| crystal | symmetry | theory | result |
|---|---|---|---|
| rhombohedral Ba₈NiPt₇Si₈ | #146 | DFT (r2SCAN) | density 7.75 g/cm³; energy above competing phases 5 meV/atom; cohesive energy 5.09 eV/atom; states at Fermi level 0.21 per eV per atom |
| SrCd2As2 | P-3m1 | r²SCAN+rVV10 | density 6.03 g/cm³; energy above competing phases -92 meV/atom; cohesive energy 2.93 eV/atom |
| Pd8Au7In3 | Cmmm | r²SCAN+rVV10 | density 14.44 g/cm³; energy above competing phases 14 meV/atom; cohesive energy 4.21 eV/atom; states at Fermi level 0.28 per eV per atom |
| tetragonal NaAlTe₂ | #122 | r²SCAN+rVV10 | density 3.84 g/cm³; energy above competing phases 8 meV/atom; cohesive energy 3.27 eV/atom |
| IrPO4 | Cmcm | DFT (r2SCAN) | density 7.28 g/cm³; energy above competing phases 74 meV/atom; cohesive energy 5.21 eV/atom |
| cubic NdCoSi | #198 | r²SCAN+rVV10 | density 6.81 g/cm³; energy above competing phases 91 meV/atom; states at Fermi level 0.36 per eV per atom |
| orthorhombic LiTh₂N₃ | #71 | DFT (r2SCAN) | density 9.79 g/cm³; energy above competing phases 70 meV/atom; cohesive energy 6.15 eV/atom |
| trigonal LaMgBePN₄ | #144 | DFT (r2SCAN) | density 4.78 g/cm³; energy above competing phases 28 meV/atom; cohesive energy 5.22 eV/atom |
| CoIr4 | P63/mmc | DFT (r2SCAN) | density 20.13 g/cm³; energy above competing phases 17 meV/atom; cohesive energy 6.63 eV/atom; states at Fermi level 0.88 per eV per atom |
| hexagonal Nb₂SiC | #194 | DFT (r2SCAN) | density 6.74 g/cm³; energy above competing phases 65 meV/atom; cohesive energy 6.90 eV/atom; states at Fermi level 0.30 per eV per atom |
| cubic PtPbBi | #216 | r²SCAN+rVV10 | density 13.21 g/cm³; energy above competing phases 72 meV/atom; cohesive energy 4.10 eV/atom; states at Fermi level 0.61 per eV per atom |
| cubic KBa₃Sr₄Ir₄Ta₄O₂₄ | #215 | DFT (r2SCAN) | density 8.62 g/cm³; energy above competing phases 26 meV/atom; cohesive energy 6.16 eV/atom; states at Fermi level 0.34 per eV per atom |
| CrNb4V2SiO20 | P-4 | DFT (r2SCAN) | density 4.02 g/cm³; energy above competing phases 7 meV/atom; cohesive energy 6.21 eV/atom |
| KBaZrTaO6 | F-43m | DFT (r2SCAN) | density 6.53 g/cm³; energy above competing phases -15 meV/atom; cohesive energy 6.64 eV/atom |
| tetragonal HoWO₄Cl | #129 | DFT (r2SCAN) | density 5.25 g/cm³; energy above competing phases 23 meV/atom |
| orthorhombic ScNiGa₂ | #63 | DFT (r2SCAN) | density 6.60 g/cm³; energy above competing phases -44 meV/atom; cohesive energy 4.27 eV/atom; states at Fermi level 0.36 per eV per atom |
| rock-salt YO | - | DFT (r2SCAN) | density 6.32 g/cm³; energy above competing phases 233 meV/atom; cohesive energy 6.47 eV/atom; states at Fermi level 0.39 per eV per atom |
| rhombohedral NiCr₃Ru₄(BO₃)₈ | #148 | r²SCAN+U | density 5.03 g/cm³; energy above competing phases 10 meV/atom |
| triclinic KV₂Mo₂O₈(AsO₄) | #1 | r²SCAN+rVV10 | density 3.77 g/cm³; energy above competing phases 68 meV/atom; cohesive energy 5.51 eV/atom |
| tetragonal Ba₃Mg₄Ag₂ | #140 | r²SCAN+rVV10 | density 3.97 g/cm³; cohesive energy 2.22 eV/atom; states at Fermi level 0.905 per eV per atom |
| triclinic MgHg₁₀TcSe₄S₈ | #1 | r²SCAN+rVV10 | density 7.12 g/cm³; energy above competing phases 159 meV/atom; cohesive energy 2.40 eV/atom; states at Fermi level 0.03 per eV per atom |
| monoclinic Li₃Mg₂TaO₆ | #12 | DFT (r2SCAN) | density 5.11 g/cm³; energy above competing phases 16 meV/atom; cohesive energy 5.54 eV/atom |
| tetragonal CaIrGe₃ | #107 | DFT (r2SCAN) | density 7.67 g/cm³; energy above competing phases 1 meV/atom; cohesive energy 4.70 eV/atom; states at Fermi level 0.32 per eV per atom |
| monoclinic GaAlIr₂Te₈ | #8 | r²SCAN+D4 | density 7.17 g/cm³; energy above competing phases 114 meV/atom |